A neutral Se vacancy in GeSe2 in P-3m1 (27-atom cell, Se-rich) was studied in rev-vdW-DF2, where its formation energy E_f equals 0.31 eV. Within DFT (LDA), a neutral Mg-site vacancy (site 1 of 2) in Mg₂BiSb₃O₁₂ in Cmm2 (36-atom cell, from the pure elements) (remark: doubtful: it includes the strain energy of another functional's geometry) is found to have a formation energy E_f of 10.60 eV. Within DFT-r2SCAN, a neutral Ga-site vacancy in Ag₂InGaSe₄ in I4̄ (32-atom cell, from the pure elements) (remark: doubtful: it includes the strain energy of another functional's geometry) is found to have a formation energy E_f of 3.67 eV. A neutral Te-on-Mo antisite in MoNbTe4 in P-6m2 (24-atom cell, from the pure elements) was studied in MACE-MPA-0 (machine-learned potential) (remark: doubtful: it includes the strain energy of another functional's geometry), where its formation energy E_f equals 3.10 eV. Within SevenNet-0 (machine-learned potential), the neutral vacancy in diamond-cubic germanium in Fd3̄m (32-atom cell, from the pure elements) is found to have a formation energy E_f of 0.97 eV. As measured, Ge (Fd-3m) has a vacancy formation energy of 2 eV (quenching). Within DFT-PBE, a neutral In-site vacancy (site 2 of 2) in c-indium sesquioxide (40-atom cell, O-rich) (remark: doubtful) is found to have a formation energy E_f of 4.64 eV. A neutral Ti antisite on the Al site (site 5 of 5) in TiCuAl₄ in Cmmm (24-atom cell, from the pure elements) was studied in DFT-r2SCAN, where its formation energy E_f equals 0.76 eV. Within PBE+D3(BJ), a neutral S vacancy (site 2 of 2) in WSSe in P-6m2 (48-atom cell, from the pure elements) is found to have a formation energy E_f of 3.75 eV. Within DFT-PBEsol, a neutral Se antisite on the Te site in a sheet of WSeTe (36-atom cell, from the pure elements) is found to have a formation energy E_f of -0.77 eV. A neutral Al-site vacancy (site 2 of 2) in Ga₂AlSb₃ in Pm (24-atom cell, from the pure elements) was studied in PET-MAD-S 1.6 (machine-learned potential), where its formation energy E_f equals 2.54 eV. Within MACE-MPA-0 (machine-learned potential), a neutral Mg antisite on the Si site in chalcopyrite magnesium silicon arsenide (32-atom cell, from the pure elements) is found to have a formation energy E_f of 0.49 eV. A neutral Ti antisite on the Hf site (site 1 of 4) in Hf₄TiC₂N₃ in Cm (30-atom cell, from the pure elements) was studied in DFT-r2SCAN, where its formation energy E_f equals 0.24 eV. Within DFT-r2SCAN, a neutral Si-site vacancy in FeB-type titanium monosilicide (32-atom cell, Si-rich) is found to have a formation energy E_f of 2.83 eV. Within SevenNet-0 (machine-learned potential), a neutral B interstitial in YNi2B2C in I4/mmm (30-atom cell, from the pure elements) is found to have a formation energy E_f of 1.14 eV. A neutral O-site vacancy (next to 2 Ti) in Pb₂ZrTiO₆ (lead zirconate titanate 50/50) in Pm (30-atom cell, from the pure elements) was studied in DFT-PBE (remark: doubtful: it includes the strain energy of another functional's geometry), where its formation energy E_f equals 4.43 eV. A neutral Zn antisite on the Cd site (site 2 of 2) in CdZn₃O₄ in P3m1 (48-atom cell, from the pure elements) was studied in SevenNet-0 (machine-learned potential), where its formation energy E_f equals -1.16 eV. A neutral Pt antisite on the Zn site in Pt₂AgZn in Pmmm (under +1% of biaxial strain in the (100) plane ({100} on the underlying tetragonal axes), 32-atom cell, from the pure elements) was studied in DFT-PBEsol, where its formation energy E_f equals 1.09 eV. Within DFT-PBEsol, a neutral O-site vacancy (next to 2 Mg and 2 Zn) in MgZnO₂ in Ima2 (32-atom cell, from the pure elements) is found to have a formation energy E_f of 4.81 eV. A neutral C self-interstitial in Ge₇C in P3m1 (32-atom cell, C-rich) was studied in DFT-PBEsol, where its formation energy E_f equals 1.05 eV. Within DFT-PBE, a neutral Sn antisite on the Si site (site 4 of 4) in SnSi₄C₅ in R3m (40-atom cell, from the pure elements) (remark: doubtful: it includes the strain energy of another functional's geometry) is found to have a formation energy E_f of 2.90 eV. A neutral W-site vacancy in TaW₂ in Fmmm (under -1.2% of biaxial strain in the (001) plane ({110} on the underlying cubic axes), 36-atom cell, Ta-rich) was studied in DFT-PBE, where its formation energy E_f equals 4.01 eV. A neutral Hf-on-In antisite in Hf2InC MAX phase in P63/mmc (32-atom cell, from the pure elements) was studied in DFT-PBE (remark: doubtful: it includes the strain energy of another functional's geometry), where its formation energy E_f equals 1.53 eV. Within DFT-PBEsol, a neutral Cl antisite on the I site in CsICl₂ (caesium dichloroiodide) in R3̄m (32-atom cell, from the pure elements) (remark: doubtful: it includes the strain energy of another functional's geometry) is found to have a formation energy E_f of 0.46 eV. A neutral Co antisite on the Fe site in FeCoB₂ in Pmn2₁ (32-atom cell, from the pure elements) was studied in DFT-PBEsol, where its formation energy E_f equals 0.01 eV. Within PET-OMat-S (machine-learned potential), a neutral Ga-site vacancy (site 3 of 3) in Ga₃AlP₃As in R3m (32-atom cell, from the pure elements) is found to have a formation energy E_f of 4.07 eV. A neutral Cd antisite on the Te site (next to 1 Cd and 3 Zn) in CdZn₂Te₃ in P3m1 (24-atom cell, from the pure elements) was studied in MACE-MPA-0 (machine-learned potential), where its formation energy E_f equals 2.42 eV. A neutral Si-site vacancy (next to 3 Mo, 5 Si and 2 W) in W₂MoSi₆ in Fmmm (27-atom cell, from the pure elements) was studied in DFT-PBEsol, where its formation energy E_f equals 3.05 eV. Within DFT-PBE, a neutral Al-on-P antisite (site 4 of 6) in GaAlP2 in P3m1 (36-atom cell, from the pure elements) (remark: doubtful: it includes the strain energy of another functional's geometry) is found to have a formation energy E_f of 4.13 eV. A neutral Ge antisite on the Hf site in HfGeO₄ (hafnium germanate) in C2/c (24-atom cell, from the pure elements) was studied in DFT-PBEsol (remark: doubtful: it relaxed to a cell whose proportions differ from the given one's by over 8%), where its formation energy E_f equals 8.02 eV. Within DFT (LDA), a neutral Se-on-S antisite (site 4 of 5) in Mo4S5Se3 in Pm (24-atom cell, from the pure elements) (remark: doubtful: it includes the strain energy of another functional's geometry) is found to have a formation energy E_f of 0.71 eV. Within DFT-PBE, a neutral O self-interstitial in BaSrHf₂O₆ in Cmmm (30-atom cell, from the pure elements) is found to have a formation energy E_f of 2.77 eV. A neutral Se antisite on the Te site (6-fold site) in Sb₄Se₃Te₃ in P1̄ (30-atom cell, from the pure elements) was studied in TPSS (remark: doubtful: it includes the strain energy of another functional's geometry), where its formation energy E_f equals -0.43 eV.